First-principles data

* a-InGaZnO4, O atom (bonded to 1 In, 2 Ga and 1 Zn at 1.86 to 2.22 Å), pristine, quenched model 3: HSE06 on r2SCAN geometries (remark: such values missed their lab check; a learned potential made the glass) quadrupole coupling C_Q of ¹⁷O 1.97 MHz
* reaction Ru(EtCp)(dmpd)* → Ru(cyclo[C(CHCH3)CHCHCHCH])(dmpd)* + H* on Ru(0001), dmpd: 2,4-dimethylpentadienyl: harmonic transition-state theory on RPBE//rev-vdW-DF2 (remark: an adsorbed state has a lower form, perhaps behind a barrier; the reactant is unbound in this method, so this means little) log10 of the forward rate constant in s⁻¹ (200 °C) 7.6, log10 of the forward rate constant in s⁻¹ (300 °C) 8.4, log10 of the forward rate constant in s⁻¹ (400 °C) 9.1
* amorphous HfO2 surface bearing 6.7 OH groups per nm², reaction O-H* + Hf(NEtMe)4 → O-Hf(NEtMe)3* + HNEtMe (Hf(NEtMe)4 = tetrakis(ethylmethylamido)hafnium) at a full inhibitor layer of aniline (bound by aniline + OH* → C6H6N* + H2O; 4.2 per nm²), surface cell area 1.19 nm², p = 10 Pa: transition-state theory on rev-vdW-DF2//r2SCAN+rVV10 (remark: not checked against measurements; a surface atom is drawn up, over an unknown barrier; an unconfirmed saddle; crowded by its periodic images; one patch of a glass that a learned potential made; with estimated vibrations) Arrhenius activation energy of the reaction from the adsorbed state (250 °C) 2.22 eV, log10 of the rate constant of the reaction from the adsorbed state in s⁻¹ (250 °C) -12.0
* dehydrated amorphous SiO2 with strained, exposed Si sites and 1.4 free OH/nm², O atom (in OH; bonded to H, and to Si of the surface; accepting an H bond from O, donating an H bond to O) of reacted H2O (split into OH (on Si) and H (on O)), at a coverage of 0.69/nm²: r2SCAN ΔSCF on r2SCAN+rVV10 geometries (remark: its lab check passed, but had no case like this; one small patch, and a learned potential made the glass; the surface is metastable, as it has a lower form; other products may be lower) core-level O 1s binding energy (from the vacuum level of the adsorbate-free surface, calibrated to one measured line) 538.86 eV, core-level O 1s binding-energy shift (relative to the substrate's own line) 0.70 eV, initial-state part of the O 1s shift (relative to the substrate's own line) 0.10 eV, final-state (screening) part of the O 1s shift (relative to the substrate's own line) 0.60 eV
* Mo(CH3NCH2) adsorbed on Si-terminated Mo5Si3(110): rev-vdW-DF2 C-N bond length within the adsorbate 1.47 Å
* substitutional F at a site 1.4 Å below the Mo(100) surface, F moves off-site on relaxation: rev-vdW-DF2 (remark: metastable, as a structure with a displaced host atom lies over 1 eV lower) height of F above the clean surface's top atoms -2.62 Å, displacement of F from the lattice site 1.18 Å, distance from F to the nearest Mo 2.11 Å, Bader charge of F -0.79 e, largest displacement of a host atom 0.71 Å